Simulation summary

PtFe3, slab model of the (111) surface, thickness ~9 Å, Ni replacing the outermost Fe atoms
functional: DFT (PBE)
total magnetic moment per atom: 1.46 Bohr magnetons per atom